Relaxed structures from a DFT study of the Σ17 (530)[001] symmetric tilt grain boundary in diamond-cubic Ge

They can include metastable forms and reference structures, such as a clean host or a free molecule. Learned potentials proposed many of the starting structures, and made any amorphous part.

One form of the boundary (Ge128), relaxed in r2SCAN:
128
Lattice="5.6767 0 0 0 16.5502 0 0 0 31.2224" pbc="T T T"
Ge 5.166 2.653 0.068
Ge 2.356 12.944 0.299
Ge 0.923 4.559 0.616
Ge 3.791 14.846 0.92
Ge 5.172 6.529 0.963
Ge 0.932 8.506 1.255
Ge 2.39 0.26 1.357
Ge 5.232 10.508 1.56
Ge 3.763 2.185 2.075
Ge 0.898 12.464 2.22
Ge 2.267 4.082 2.661
Ge 3.722 6.029 2.91
Ge 5.205 14.386 2.913
Ge 2.325 8.017 3.197
Ge 0.998 16.345 3.287
Ge 3.77 10.021 3.394
Ge 5.242 1.669 4.031
Ge 2.396 11.913 4.06
Ge 0.879 3.633 4.794
Ge 3.751 13.755 4.857
Ge 4.988 5.555 4.973
Ge 0.756 7.503 5.025
Ge 2.358 15.723 5.213
Ge 5.192 9.532 5.253
Ge 4.257 0.616 6.02
Ge 1.419 10.927 6.02
Ge 3.323 9.532 6.788
Ge 0.481 15.723 6.828
Ge 2.082 7.503 7.016
Ge 3.527 5.555 7.067
Ge 1.96 3.633 7.246
Ge 4.764 13.755 7.183
Ge 3.273 1.669 8.01
Ge 0.442 11.913 7.981
Ge 4.745 10.021 8.646
Ge 0.514 8.017 8.844
Ge 1.841 16.345 8.754
Ge 4.793 6.029 9.131
Ge 3.31 14.386 9.127
Ge 0.571 4.082 9.379
Ge 1.94 12.464 9.821
Ge 4.752 2.185 9.966
Ge 3.283 10.508 10.48
Ge 0.448 0.26 10.684
Ge 1.906 8.506 10.786
Ge 3.343 6.529 11.077
Ge 4.724 14.846 11.121
Ge 1.916 4.559 11.425
Ge 0.482 12.944 11.742
Ge 3.349 2.653 11.972
Ge 4.759 11.009 12.34
Ge 1.91 0.744 12.603
Ge 0.473 9.013 12.699
Ge 4.748 7.027 13.034
Ge 3.321 15.331 13.089
Ge 0.492 5.049 13.386
Ge 1.903 13.423 13.699
Ge 4.742 3.127 13.953
Ge 3.33 11.501 14.266
Ge 0.483 1.219 14.562
Ge 1.91 9.524 14.618
Ge 3.311 7.537 14.953
Ge 4.749 15.806 15.049
Ge 1.92 5.541 15.312
Ge 0.51 13.897 15.68
Ge 3.321 3.606 15.91
Ge 4.754 11.991 16.227
Ge 1.886 1.704 16.531
Ge 0.504 10.021 16.574
Ge 4.745 8.044 16.866
Ge 3.286 16.29 16.968
Ge 0.445 6.042 17.171
Ge 1.914 14.365 17.686
Ge 4.778 4.087 17.831
Ge 3.409 12.468 18.272
Ge 0.472 2.164 18.525
Ge 1.955 10.521 18.521
Ge 3.352 8.533 18.808
Ge 4.679 0.206 18.898
Ge 1.907 6.529 19.005
Ge 0.434 14.881 19.642
Ge 3.28 4.637 19.671
Ge 4.798 12.918 20.405
Ge 1.926 2.795 20.468
Ge 4.921 9.048 20.636
Ge 0.689 10.995 20.585
Ge 3.319 0.827 20.824
Ge 0.484 7.018 20.864
Ge 4.257 5.623 21.631
Ge 1.419 15.935 21.631
Ge 5.196 0.827 22.439
Ge 2.354 7.018 22.399
Ge 3.594 9.048 22.627
Ge 2.15 10.995 22.678
Ge 0.913 2.795 22.795
Ge 3.717 12.918 22.858
Ge 5.235 4.637 23.592
Ge 2.404 14.881 23.621
Ge 0.932 6.529 24.258
Ge 3.836 0.206 24.365
Ge 5.163 8.533 24.455
Ge 2.367 2.164 24.738
Ge 0.883 10.521 24.742
Ge 5.106 12.468 24.991
Ge 3.737 4.087 25.432
Ge 0.924 14.365 25.577
Ge 2.394 6.042 26.092
Ge 5.229 16.29 26.295
Ge 3.77 8.044 26.397
Ge 0.952 1.704 26.732
Ge 2.334 10.021 26.689
Ge 3.761 11.991 27.036
Ge 5.194 3.606 27.353
Ge 2.328 13.897 27.583
Ge 0.918 5.541 27.951
Ge 3.766 15.806 28.214
Ge 5.204 7.537 28.31
Ge 0.928 9.524 28.645
Ge 2.355 1.219 28.701
Ge 5.185 11.501 28.997
Ge 3.773 3.127 29.31
Ge 0.935 13.423 29.564
Ge 2.347 5.049 29.877
Ge 3.767 7.027 30.229
Ge 5.194 15.331 30.174
Ge 2.366 9.013 30.564
Ge 0.928 0.744 30.66
Ge 3.756 11.009 30.923

One form of the boundary (Ge124), relaxed in r2SCAN:
124
Lattice="5.6767 0 0 0 16.5502 0 0 0 30.3174" pbc="T T T"
Ge 4.946 5.093 0.023
Ge 3.569 13.368 0.023
Ge 0.666 7.038 0.523
Ge 2.173 15.313 0.523
Ge 3.58 0.754 0.921
Ge 4.935 9.029 0.921
Ge 2.151 2.688 1.466
Ge 0.688 10.963 1.466
Ge 3.554 4.605 2.024
Ge 4.961 12.88 2.024
Ge 2.083 6.543 2.45
Ge 0.755 14.818 2.45
Ge 5.068 0.265 2.794
Ge 3.447 8.54 2.794
Ge 0.776 2.205 3.463
Ge 2.062 10.48 3.463
Ge 4.988 4.113 4.02
Ge 3.527 12.388 4.02
Ge 0.678 6.084 4.411
Ge 2.16 14.36 4.411
Ge 4.828 8.046 4.69
Ge 3.687 16.321 4.69
Ge 2.334 1.707 5.358
Ge 0.505 9.982 5.358
Ge 3.69 3.614 6.122
Ge 4.825 11.889 6.122
Ge 2.118 5.486 6.33
Ge 0.72 13.761 6.33
Ge 3.344 7.552 6.552
Ge 5.171 15.827 6.552
Ge 1.419 0.679 7.34
Ge 1.419 8.954 7.34
Ge 5.171 7.552 8.128
Ge 3.344 15.827 8.128
Ge 0.72 5.486 8.35
Ge 2.118 13.761 8.35
Ge 4.825 3.614 8.557
Ge 3.69 11.889 8.557
Ge 0.505 1.707 9.322
Ge 2.334 9.982 9.322
Ge 3.687 8.046 9.989
Ge 4.828 16.321 9.989
Ge 2.16 6.084 10.269
Ge 0.678 14.36 10.269
Ge 3.527 4.113 10.66
Ge 4.988 12.388 10.66
Ge 2.062 2.205 11.217
Ge 0.776 10.48 11.217
Ge 3.447 0.265 11.885
Ge 5.068 8.54 11.885
Ge 0.755 6.543 12.23
Ge 2.083 14.818 12.23
Ge 4.961 4.605 12.656
Ge 3.554 12.88 12.656
Ge 0.688 2.688 13.214
Ge 2.151 10.963 13.214
Ge 4.935 0.754 13.759
Ge 3.58 9.029 13.759
Ge 2.173 7.038 14.157
Ge 0.666 15.313 14.157
Ge 3.569 5.093 14.657
Ge 4.946 13.368 14.657
Ge 2.107 3.183 15.182
Ge 0.731 11.458 15.182
Ge 3.504 1.238 15.682
Ge 5.011 9.513 15.682
Ge 0.741 7.521 16.079
Ge 2.097 15.796 16.079
Ge 4.989 5.587 16.625
Ge 3.526 13.862 16.625
Ge 0.716 3.67 17.182
Ge 2.122 11.945 17.182
Ge 4.922 1.732 17.608
Ge 3.593 10.007 17.608
Ge 2.229 8.01 17.953
Ge 0.609 16.286 17.953
Ge 3.614 6.07 18.622
Ge 4.901 14.345 18.622
Ge 2.149 4.162 19.179
Ge 0.689 12.437 19.179
Ge 3.516 2.191 19.569
Ge 4.999 10.466 19.569
Ge 1.99 0.229 19.849
Ge 0.848 8.504 19.849
Ge 5.172 6.568 20.516
Ge 3.343 14.843 20.516
Ge 0.852 4.661 21.281
Ge 1.986 12.936 21.281
Ge 4.957 2.789 21.489
Ge 3.558 11.064 21.489
Ge 0.505 0.723 21.711
Ge 2.333 8.998 21.711
Ge 4.257 7.596 22.499
Ge 4.257 15.871 22.499
Ge 2.333 0.723 23.287
Ge 0.505 8.998 23.287
Ge 3.558 2.789 23.508
Ge 4.957 11.064 23.508
Ge 1.986 4.661 23.716
Ge 0.852 12.936 23.716
Ge 3.343 6.568 24.481
Ge 5.172 14.843 24.481
Ge 0.848 0.229 25.148
Ge 1.99 8.504 25.148
Ge 4.999 2.191 25.428
Ge 3.516 10.466 25.428
Ge 0.689 4.162 25.818
Ge 2.149 12.437 25.818
Ge 4.901 6.07 26.376
Ge 3.614 14.345 26.376
Ge 0.609 8.01 27.044
Ge 2.229 16.286 27.044
Ge 3.593 1.732 27.389
Ge 4.922 10.007 27.389
Ge 2.122 3.67 27.815
Ge 0.716 11.945 27.815
Ge 3.526 5.587 28.372
Ge 4.989 13.862 28.372
Ge 2.097 7.521 28.918
Ge 0.741 15.796 28.918
Ge 5.011 1.238 29.315
Ge 3.504 9.513 29.315
Ge 0.731 3.183 29.815
Ge 2.107 11.458 29.815

One form of the boundary (Ge128), relaxed in r2SCAN:
128
Lattice="5.6767 0 0 0 16.5502 0 0 0 31.2711" pbc="T T T"
Ge 4.741 9.939 0.258
Ge 0.479 1.688 0.355
Ge 1.917 3.644 0.728
Ge 3.317 11.909 0.661
Ge 0.505 5.627 1.108
Ge 4.687 13.901 1.051
Ge 1.962 7.55 1.656
Ge 3.327 15.826 1.76
Ge 0.527 9.46 2.183
Ge 4.765 1.186 2.373
Ge 1.887 11.449 2.591
Ge 3.311 3.136 2.703
Ge 0.436 13.438 2.929
Ge 4.736 5.111 3.02
Ge 3.395 7.085 3.631
Ge 1.841 15.322 3.675
Ge 4.877 8.954 4.196
Ge 0.499 0.697 4.435
Ge 3.394 10.824 4.424
Ge 1.963 2.702 4.737
Ge 4.695 12.807 4.774
Ge 0.529 4.766 4.912
Ge 1.878 6.736 5.543
Ge 2.764 14.149 5.607
Ge 0.561 8.689 6.335
Ge 0.891 12.66 6.331
Ge 2.131 10.59 6.483
Ge 3.546 2.315 6.663
Ge 5.116 0.414 6.811
Ge 4.785 4.385 6.814
Ge 2.913 5.874 7.539
Ge 3.798 15.011 7.602
Ge 5.148 13.041 8.233
Ge 0.982 4.532 8.371
Ge 3.714 10.977 8.409
Ge 2.283 2.549 8.721
Ge 5.178 8.972 8.71
Ge 0.8 0.679 8.95
Ge 3.836 7.046 9.47
Ge 2.282 15.36 9.515
Ge 0.941 13.386 10.126
Ge 5.24 5.163 10.217
Ge 2.366 11.411 10.442
Ge 3.789 3.174 10.554
Ge 0.912 9.461 10.772
Ge 5.15 1.185 10.963
Ge 2.35 7.551 11.386
Ge 3.715 15.825 11.489
Ge 5.171 13.902 12.037
Ge 0.989 5.626 12.094
Ge 3.76 11.919 12.418
Ge 2.36 3.634 12.485
Ge 5.197 9.963 12.791
Ge 0.935 1.664 12.888
Ge 3.767 8.049 13.35
Ge 2.341 16.291 13.474
Ge 5.187 6.125 13.962
Ge 0.908 14.375 14.004
Ge 3.803 4.138 14.391
Ge 2.342 12.413 14.391
Ge 5.187 2.15 14.819
Ge 0.908 10.45 14.777
Ge 2.341 8.534 15.307
Ge 3.767 0.227 15.431
Ge 0.935 6.611 15.893
Ge 5.197 14.862 15.99
Ge 2.36 4.641 16.297
Ge 3.76 12.906 16.363
Ge 0.989 2.649 16.687
Ge 5.171 10.923 16.744
Ge 3.715 9 17.292
Ge 2.35 0.724 17.396
Ge 5.15 7.09 17.819
Ge 0.912 15.364 18.009
Ge 3.789 5.101 18.227
Ge 2.366 13.414 18.339
Ge 5.24 3.112 18.564
Ge 0.941 11.44 18.655
Ge 3.836 1.229 19.311
Ge 2.282 9.465 19.267
Ge 0.8 7.596 19.831
Ge 2.283 5.726 20.06
Ge 5.178 15.853 20.071
Ge 0.982 3.743 20.41
Ge 3.714 13.849 20.372
Ge 5.148 11.784 20.548
Ge 2.913 2.401 21.243
Ge 3.798 9.814 21.179
Ge 4.785 3.89 21.967
Ge 5.116 7.861 21.97
Ge 3.546 5.96 22.118
Ge 2.131 14.235 22.299
Ge 0.891 12.165 22.45
Ge 0.561 16.136 22.447
Ge 1.878 1.539 23.238
Ge 2.764 10.676 23.174
Ge 0.529 3.509 23.869
Ge 1.963 5.573 24.044
Ge 4.695 12.018 24.007
Ge 0.499 7.578 24.346
Ge 3.394 14.002 24.357
Ge 4.877 15.871 24.586
Ge 1.841 9.504 25.106
Ge 3.395 1.19 25.15
Ge 4.736 3.165 25.761
Ge 0.436 11.387 25.853
Ge 3.311 5.139 26.078
Ge 1.887 13.376 26.19
Ge 4.765 7.089 26.408
Ge 0.527 15.365 26.598
Ge 3.327 8.999 27.021
Ge 1.962 0.725 27.125
Ge 0.505 2.648 27.673
Ge 4.687 10.924 27.73
Ge 1.917 4.631 28.053
Ge 3.317 12.916 28.12
Ge 0.479 6.587 28.426
Ge 4.741 14.886 28.523
Ge 1.909 8.502 28.986
Ge 3.335 0.259 29.109
Ge 4.768 2.175 29.64
Ge 0.49 10.425 29.597
Ge 3.334 4.138 30.026
Ge 1.874 12.413 30.026
Ge 4.768 6.1 30.413
Ge 0.49 14.4 30.455
Ge 3.335 8.016 30.943
Ge 1.909 16.324 31.066

One form of the boundary (Ge256), relaxed in r2SCAN:
256
Lattice="11.3533 0 0 5.6767 16.5502 0 0 0 31.264" pbc="T T T"
Ge 7.923 6.253 0.14
Ge 14.998 14.502 0.139
Ge 2.244 6.237 0.201
Ge 9.32 14.512 0.172
Ge 10.758 16.43 0.699
Ge 16.422 16.421 0.705
Ge 6.495 8.163 0.766
Ge 12.177 8.166 0.759
Ge 3.652 1.793 1.259
Ge 9.336 1.799 1.295
Ge 7.921 10.093 1.293
Ge 13.608 10.069 1.363
Ge 5.04 3.771 1.678
Ge 10.778 3.76 1.673
Ge 6.5 12.047 1.709
Ge 12.19 12.041 1.718
Ge 9.392 5.753 2.025
Ge 3.651 5.758 2.134
Ge 7.915 14.024 2.125
Ge 13.585 14.039 2.099
Ge 5.069 7.666 2.741
Ge 10.763 7.682 2.711
Ge 6.471 15.949 2.678
Ge 12.15 15.955 2.675
Ge 2.233 1.301 3.211
Ge 7.888 1.327 3.242
Ge 9.329 9.6 3.269
Ge 3.654 9.578 3.369
Ge 6.448 3.285 3.61
Ge 12.204 3.286 3.618
Ge 10.814 11.514 3.684
Ge 5.076 11.573 3.661
Ge 7.898 5.26 3.852
Ge 9.396 13.492 4.012
Ge 15.053 13.563 3.996
Ge 2.216 5.289 4.053
Ge 6.55 7.156 4.651
Ge 12.139 7.219 4.713
Ge 10.754 15.448 4.654
Ge 16.42 15.518 4.667
Ge 3.592 0.767 5.211
Ge 9.29 0.882 5.241
Ge 7.854 9.166 5.241
Ge 13.635 9.041 5.432
Ge 4.979 2.701 5.516
Ge 10.759 2.805 5.521
Ge 6.434 11.111 5.649
Ge 9.31 4.76 5.718
Ge 12.215 11.068 5.693
Ge 3.638 4.709 5.923
Ge 7.952 13.1 5.904
Ge 13.655 13.108 5.902
Ge 10.469 6.793 6.503
Ge 5.714 5.95 6.635
Ge 6.608 15.056 6.561
Ge 12.299 15.058 6.555
Ge 2.272 0.437 7.338
Ge 7.947 0.448 7.343
Ge 9.104 8.699 7.341
Ge 7.605 4.44 7.372
Ge 12.062 2.33 7.535
Ge 6.387 2.351 7.488
Ge 4.975 10.564 7.619
Ge 10.656 10.592 7.575
Ge 1.911 4.414 7.716
Ge 3.401 8.659 7.808
Ge 15.094 12.637 7.787
Ge 9.421 12.662 7.779
Ge 11.329 5.847 8.515
Ge 5.638 14.087 8.542
Ge 11.318 14.112 8.541
Ge 4.731 6.705 8.673
Ge 9.258 4.572 9.194
Ge 3.569 4.627 9.405
Ge 7.579 12.743 9.356
Ge 13.235 12.727 9.353
Ge 10.515 2.472 9.478
Ge 4.94 2.584 9.49
Ge 6.364 10.689 9.618
Ge 9.037 0.525 9.74
Ge 3.393 0.635 9.721
Ge 11.922 10.733 9.665
Ge 7.894 8.785 9.759
Ge 13.441 8.893 9.952
Ge 6.371 6.991 10.481
Ge 10.399 15.241 10.486
Ge 16.072 15.175 10.503
Ge 12.129 6.911 10.55
Ge 7.748 5.013 11.068
Ge 9.01 13.338 11.215
Ge 14.703 13.263 11.206
Ge 2.087 4.981 11.275
Ge 6.322 3.032 11.471
Ge 11.924 3.033 11.466
Ge 4.859 11.293 11.507
Ge 10.473 11.355 11.533
Ge 2.009 1.079 11.791
Ge 7.707 1.054 11.819
Ge 9.145 9.329 11.852
Ge 3.465 9.346 11.953
Ge 10.578 7.418 12.432
Ge 6.247 15.711 12.394
Ge 11.923 15.703 12.395
Ge 4.923 7.435 12.469
Ge 9.129 5.507 13.018
Ge 3.524 5.498 13.137
Ge 7.614 13.786 13.111
Ge 13.297 13.769 13.089
Ge 4.911 3.507 13.446
Ge 10.526 3.523 13.429
Ge 6.256 11.781 13.46
Ge 11.917 11.787 13.471
Ge 3.434 1.562 13.793
Ge 9.105 1.557 13.825
Ge 7.696 9.809 13.818
Ge 13.363 9.832 13.888
Ge 6.286 7.905 14.444
Ge 11.957 7.898 14.429
Ge 10.523 16.189 14.372
Ge 16.213 16.199 14.376
Ge 7.707 5.976 14.966
Ge 13.385 5.991 15.027
Ge 9.109 14.267 14.985
Ge 14.79 14.276 14.952
Ge 6.299 4.004 15.412
Ge 11.957 4.013 15.384
Ge 4.82 12.286 15.38
Ge 10.51 12.279 15.407
Ge 2.032 2.048 15.771
Ge 7.71 2.038 15.804
Ge 9.107 10.297 15.772
Ge 14.786 10.313 15.833
Ge 0.608 0.13 16.337
Ge 6.272 0.12 16.331
Ge 4.853 8.384 16.391
Ge 10.535 8.387 16.397
Ge 9.109 6.457 16.925
Ge 7.694 14.751 16.927
Ge 13.378 14.757 16.891
Ge 3.422 6.481 16.995
Ge 4.84 4.509 17.349
Ge 10.53 4.503 17.341
Ge 6.252 12.791 17.305
Ge 11.99 12.779 17.31
Ge 3.445 2.512 17.731
Ge 7.638 10.797 17.657
Ge 9.115 2.527 17.757
Ge 13.379 10.792 17.766
Ge 4.88 0.595 18.307
Ge 10.559 0.601 18.31
Ge 6.267 8.868 18.343
Ge 11.961 8.884 18.373
Ge 14.797 15.249 18.843
Ge 7.701 6.951 18.901
Ge 9.142 15.224 18.874
Ge 13.376 6.972 19.001
Ge 4.826 13.264 19.25
Ge 10.582 13.265 19.242
Ge 6.216 5.036 19.316
Ge 11.954 4.978 19.293
Ge 9.132 11.29 19.484
Ge 1.977 2.987 19.628
Ge 7.634 3.058 19.644
Ge 14.814 11.261 19.685
Ge 0.61 1.032 20.299
Ge 6.276 1.102 20.286
Ge 4.891 9.331 20.345
Ge 10.48 9.394 20.283
Ge 13.438 15.784 20.843
Ge 9.176 7.384 20.873
Ge 7.74 15.668 20.873
Ge 3.395 7.509 21.064
Ge 12.051 13.849 21.148
Ge 6.271 13.745 21.153
Ge 10.596 5.44 21.281
Ge 4.815 5.482 21.325
Ge 7.72 11.79 21.35
Ge 3.375 3.442 21.534
Ge 9.078 3.45 21.536
Ge 13.392 11.841 21.555
Ge 6.561 9.757 22.135
Ge 4.731 1.493 22.187
Ge 10.422 1.494 22.193
Ge 11.316 10.6 22.267
Ge 7.926 7.851 22.973
Ge 9.425 12.11 23.004
Ge 9.083 16.102 22.975
Ge 14.758 16.113 22.97
Ge 10.643 14.199 23.12
Ge 6.374 5.958 23.207
Ge 4.968 14.22 23.167
Ge 12.055 5.987 23.251
Ge 15.119 12.136 23.348
Ge 1.936 3.913 23.419
Ge 7.609 3.888 23.411
Ge 13.629 7.891 23.44
Ge 5.701 10.704 24.147
Ge 5.712 2.438 24.173
Ge 11.392 2.463 24.174
Ge 12.299 9.845 24.305
Ge 7.772 11.978 24.826
Ge 3.795 3.824 24.985
Ge 9.451 3.807 24.988
Ge 13.461 11.923 25.037
Ge 12.09 13.966 25.122
Ge 6.515 14.078 25.11
Ge 5.108 5.817 25.297
Ge 10.666 5.862 25.25
Ge 9.136 7.765 25.391
Ge 13.637 15.915 25.353
Ge 7.993 16.025 25.372
Ge 3.589 7.657 25.584
Ge 6.631 1.31 26.118
Ge 0.958 1.375 26.135
Ge 10.659 9.559 26.113
Ge 4.901 9.639 26.182
Ge 9.282 11.537 26.7
Ge 8.02 3.212 26.847
Ge 2.327 3.287 26.838
Ge 14.943 11.569 26.907
Ge 12.171 5.257 27.139
Ge 5.106 13.518 27.098
Ge 10.708 13.518 27.103
Ge 6.557 5.195 27.165
Ge 15.021 15.471 27.423
Ge 7.885 7.221 27.484
Ge 9.323 15.496 27.451
Ge 13.565 7.204 27.585
Ge 5.107 0.847 28.027
Ge 10.783 0.839 28.026
Ge 6.452 9.132 28.064
Ge 12.107 9.116 28.101
Ge 3.733 2.782 28.721
Ge 9.416 2.764 28.743
Ge 7.901 11.043 28.65
Ge 13.506 11.052 28.769
Ge 5.113 4.763 29.103
Ge 10.774 4.769 29.092
Ge 6.504 13.028 29.061
Ge 12.119 13.043 29.078
Ge 9.334 6.741 29.45
Ge 13.596 14.988 29.425
Ge 3.667 6.718 29.52
Ge 7.925 14.993 29.457
Ge 0.817 0.351 30.008
Ge 6.507 0.361 30.004
Ge 10.744 8.646 30.076
Ge 5.073 8.652 30.061
Ge 2.24 2.274 30.584
Ge 7.921 2.283 30.617
Ge 9.323 10.574 30.598
Ge 3.645 10.559 30.659
Ge 6.52 4.271 31.039
Ge 12.21 4.264 31.012
Ge 5.073 12.537 31.016
Ge 10.731 12.546 31.044

The cleaved cell (Ge124), relaxed in r2SCAN:
124
Lattice="5.6767 0 0 0 16.5502 0 0 0 43.3174" pbc="T T F"
Ge 5.643 2.298 7.186
Ge 2.873 10.573 7.186
Ge 2.172 5.949 7.27
Ge 0.667 14.224 7.27
Ge 3.285 8.21 7.716
Ge 5.231 16.485 7.716
Ge 3.736 3.978 8.156
Ge 4.78 12.253 8.156
Ge 1.98 2.265 8.727
Ge 0.859 10.54 8.727
Ge 3.292 0.196 9.165
Ge 5.224 8.471 9.165
Ge 0.933 6.428 9.499
Ge 1.906 14.703 9.499
Ge 4.998 4.612 10.17
Ge 3.518 12.887 10.17
Ge 0.685 2.682 10.765
Ge 2.154 10.957 10.765
Ge 4.857 0.719 11.103
Ge 3.659 8.994 11.103
Ge 2.184 7.03 11.522
Ge 0.655 15.306 11.522
Ge 3.594 5.109 12.128
Ge 4.922 13.384 12.128
Ge 2.125 3.179 12.681
Ge 0.715 11.454 12.681
Ge 3.514 1.209 13.102
Ge 5.002 9.485 13.102
Ge 0.778 7.511 13.483
Ge 2.061 15.786 13.483
Ge 4.999 5.596 14.085
Ge 3.517 13.871 14.085
Ge 0.732 3.672 14.658
Ge 2.107 11.947 14.658
Ge 4.919 1.724 15.039
Ge 3.597 9.999 15.039
Ge 2.229 8.002 15.386
Ge 0.61 16.277 15.386
Ge 3.632 6.073 16.077
Ge 4.883 14.348 16.077
Ge 2.15 4.172 16.644
Ge 0.69 12.447 16.644
Ge 3.52 2.191 17.007
Ge 4.996 10.466 17.007
Ge 1.99 0.227 17.283
Ge 0.849 8.502 17.283
Ge 5.174 6.572 17.971
Ge 3.341 14.847 17.971
Ge 0.86 4.669 18.739
Ge 1.979 12.944 18.739
Ge 4.963 2.792 18.931
Ge 3.553 11.067 18.931
Ge 0.509 0.723 19.15
Ge 2.33 8.998 19.15
Ge 4.256 7.603 19.947
Ge 4.26 15.878 19.947
Ge 2.336 0.727 20.73
Ge 0.503 9.002 20.73
Ge 3.56 2.795 20.955
Ge 4.956 11.07 20.955
Ge 1.988 4.669 21.159
Ge 0.851 12.944 21.159
Ge 3.339 6.578 21.928
Ge 5.177 14.853 21.928
Ge 0.853 0.239 22.595
Ge 1.986 8.514 22.595
Ge 5.003 2.197 22.881
Ge 3.513 10.472 22.881
Ge 0.699 4.171 23.257
Ge 2.14 12.446 23.257
Ge 4.902 6.076 23.811
Ge 3.614 14.352 23.811
Ge 0.608 8.017 24.492
Ge 2.231 16.292 24.492
Ge 3.607 1.734 24.848
Ge 4.909 10.009 24.848
Ge 2.127 3.674 25.247
Ge 0.712 11.95 25.247
Ge 3.542 5.594 25.807
Ge 4.974 13.869 25.807
Ge 2.1 7.522 26.36
Ge 0.739 15.797 26.36
Ge 5.009 1.233 26.792
Ge 3.506 9.508 26.792
Ge 0.755 3.184 27.248
Ge 2.084 11.459 27.248
Ge 4.966 5.1 27.762
Ge 3.55 13.375 27.762
Ge 0.699 7.042 28.3
Ge 2.14 15.317 28.3
Ge 3.583 0.73 28.724
Ge 4.932 9.005 28.724
Ge 2.164 2.684 29.211
Ge 0.675 10.959 29.211
Ge 3.602 4.614 29.754
Ge 4.914 12.889 29.754
Ge 2.128 6.543 30.22
Ge 0.711 14.818 30.22
Ge 4.992 0.238 30.666
Ge 3.524 8.513 30.666
Ge 0.763 2.192 31.171
Ge 2.076 10.467 31.171
Ge 5.024 4.121 31.725
Ge 3.492 12.396 31.725
Ge 0.808 6.067 32.228
Ge 2.031 14.343 32.228
Ge 4.976 8.027 32.568
Ge 3.54 16.302 32.568
Ge 2.174 1.694 33.124
Ge 0.665 9.969 33.124
Ge 3.777 3.519 33.76
Ge 4.739 11.794 33.76
Ge 2.394 5.547 34.153
Ge 0.445 13.822 34.153
Ge 3.689 7.622 34.607
Ge 4.827 15.897 34.607
Ge 0.91 1.064 35.142
Ge 1.929 9.34 35.142
Ge 0.454 5.288 35.587
Ge 2.385 13.563 35.587
Ge 5.006 3.031 35.992
Ge 3.51 11.306 35.992
Ge 0.033 7.65 36.131
Ge 2.806 15.926 36.131

The cleaved cell (Ge124, net moment 1.3 μB), relaxed in r2SCAN with forces of up to 0.11 eV/Å left:
124
Lattice="5.6767 0 0 0 16.5502 0 0 0 43.3174" pbc="T T F"
Ge 2.471 6.671 6.548
Ge 0.331 14.828 6.56
Ge 1.84 0.079 7.54
Ge 1.015 8.459 7.646
Ge 4.557 7.306 8.018
Ge 3.963 15.523 8.041
Ge 0.903 5.741 8.404
Ge 1.924 13.951 8.426
Ge 3.582 11.906 8.51
Ge 5.176 3.649 8.832
Ge 0.825 1.56 9.387
Ge 2.067 9.998 9.381
Ge 3.515 8.112 10.072
Ge 4.97 16.33 10.106
Ge 2.151 6.103 10.499
Ge 0.676 14.342 10.504
Ge 4.797 12.41 10.749
Ge 3.65 4.148 10.819
Ge 0.646 10.522 11.334
Ge 2.173 2.215 11.361
Ge 4.988 8.547 11.944
Ge 3.506 0.242 11.968
Ge 0.715 6.563 12.408
Ge 2.099 14.816 12.414
Ge 3.564 12.89 12.836
Ge 4.949 4.629 12.868
Ge 0.726 2.702 13.331
Ge 2.084 10.986 13.316
Ge 4.956 0.757 13.869
Ge 3.541 9.046 13.854
Ge 2.13 7.072 14.325
Ge 0.691 15.332 14.33
Ge 3.549 5.123 14.839
Ge 4.938 13.387 14.825
Ge 2.091 3.198 15.336
Ge 0.731 11.473 15.329
Ge 3.524 1.258 15.804
Ge 4.968 9.539 15.796
Ge 0.716 7.557 16.245
Ge 2.1 15.826 16.249
Ge 4.967 5.618 16.797
Ge 3.531 13.885 16.79
Ge 0.709 3.694 17.34
Ge 2.106 11.967 17.336
Ge 4.907 1.758 17.759
Ge 3.589 10.035 17.754
Ge 2.209 8.045 18.112
Ge 0.609 16.317 18.117
Ge 3.6 6.102 18.787
Ge 4.892 14.373 18.784
Ge 2.132 4.193 19.339
Ge 0.688 12.467 19.337
Ge 3.506 2.221 19.724
Ge 4.987 10.497 19.721
Ge 1.981 0.261 20.015
Ge 0.838 8.539 20.011
Ge 5.16 6.603 20.675
Ge 3.334 14.873 20.678
Ge 0.839 4.694 21.439
Ge 1.973 12.967 21.441
Ge 4.949 2.818 21.649
Ge 3.548 11.097 21.65
Ge 0.494 0.75 21.876
Ge 2.32 9.032 21.872
Ge 4.243 7.631 22.657
Ge 4.25 15.897 22.663
Ge 2.325 0.747 23.45
Ge 0.491 9.028 23.448
Ge 3.546 2.816 23.672
Ge 4.943 11.095 23.679
Ge 1.976 4.693 23.866
Ge 0.845 12.964 23.877
Ge 3.325 6.602 24.636
Ge 5.169 14.87 24.646
Ge 0.845 0.256 25.315
Ge 1.972 8.537 25.312
Ge 4.993 2.212 25.596
Ge 3.502 10.49 25.608
Ge 0.686 4.189 25.964
Ge 2.124 12.461 25.984
Ge 4.891 6.1 26.513
Ge 3.606 14.363 26.527
Ge 0.594 8.038 27.204
Ge 2.229 16.309 27.206
Ge 3.606 1.749 27.574
Ge 4.889 10.024 27.584
Ge 2.123 3.691 27.95
Ge 0.701 11.955 27.984
Ge 3.521 5.62 28.499
Ge 4.963 13.88 28.525
Ge 2.081 7.545 29.07
Ge 0.737 15.802 29.067
Ge 5.023 1.241 29.517
Ge 3.491 9.515 29.537
Ge 0.756 3.206 29.958
Ge 2.059 11.457 30
Ge 4.966 5.124 30.43
Ge 3.536 13.37 30.475
Ge 0.682 7.06 31.003
Ge 2.122 15.32 31.01
Ge 3.575 0.73 31.445
Ge 4.91 9.019 31.485
Ge 2.209 2.711 31.909
Ge 0.667 10.946 31.989
Ge 3.648 4.654 32.449
Ge 4.864 12.871 32.492
Ge 2.147 6.587 32.888
Ge 0.677 14.809 32.916
Ge 4.954 0.238 33.412
Ge 3.554 8.5 33.462
Ge 0.848 2.089 33.886
Ge 1.929 10.34 34.035
Ge 5.256 4.167 34.36
Ge 3.303 12.365 34.426
Ge 0.93 6.174 34.954
Ge 1.942 14.379 34.954
Ge 4.739 7.822 35.525
Ge 3.857 15.943 35.501
Ge 2.625 1.683 35.613
Ge 3.324 4.049 35.867
Ge 5.272 12.13 35.864
Ge 0.653 9.847 36.225
Ge 2.826 6.321 36.753
Ge 0.148 14.377 36.769
